face-centered cubic Au: theory against experiment

Plasma energy. Calculations give 8.739 eV with GAM, 8.902 eV with TPSS, 8.931 eV with DFT (LDA), 8.935 eV with PBE+D3, 8.93 eV with DFT-PBEsol, 9.139 eV with DFT-r2SCAN, 8.765 eV with DFT-PBE, 8.924 eV with PBE+D3(BJ), 8.958 eV with N12, 9.15 eV with r²SCAN, from the Fermi surface, 8.962 eV with AM05, 8.6 eV with PBEsol + spin-orbit coupling, 8.978 eV with OFR2 and 8.857 eV with revTPSS. Measurements give 9.02 eV (Drude fit to measurements, epsilon infinity taken as 1), 9 eV and 8.83 eV (optical constants).

Bulk modulus. Calculations give 151.7 GPa with PBE+rVV10L, 140.3 GPa with DFT-PBE, 148 GPa with DFT-HSE06, 175.2 GPa with DFT-PBEsol, 165.5 GPa with TPSS, 181 GPa with HSE06+D3, 154.7 GPa with DFT-r2SCAN, 171 GPa with revPBE+D3, 167.2 GPa with EAM (force field), 131.4 GPa with PET-OMat-S (machine-learned potential), 126.3 GPa with revPBE, 139 GPa with PW91, 100.2 GPa with LAK and 194.2 GPa with DFT (LDA). Measurements give 165 GPa (typical value) and 167 GPa (fcc, 298 K).

C12. Calculations give 133.1 GPa with DFT-PBE, 147.4 GPa with DFT-r2SCAN, 139 GPa with DFT-HSE06, 125 GPa with rVV10, 158 GPa with r²SCAN+D3, 148 GPa with vdW-DF3-opt2, 91.43 GPa with vdW-DF2, 162 GPa with AM05, 114.8 GPa with RPBE, 151.9 GPa with PBE+D3(BJ), 162 GPa with SCAN, 185.3 GPa with DFT (LDA), 161 GPa with revPBE+D3 and 166.4 GPa with DFT-PBEsol. In the lab it is 157 GPa (single crystal, 298 K, adiabatic), 162.98 GPa (single crystal, 296.5 K), 163 GPa (fcc, 298 K) and 163.1 GPa (fcc, 300 K).

Thermal expansion at 300 K. Calculations give 18.57 10⁻⁶/K with DFT-PBE, 17.97 10⁻⁶/K with DFT-r2SCAN, 14.55 10⁻⁶/K with DFT-PBEsol, 13.45 10⁻⁶/K with DFT (LDA) and 16.81 10⁻⁶/K with PET-OMAD-S (machine-learned potential). Experiment gives 14.2 10⁻⁶/K (at STP), 14.3 10⁻⁶/K (fcc, 273 to 373 K), 14 10⁻⁶/K (fcc, 298 K) and 14.16 10⁻⁶/K (fcc).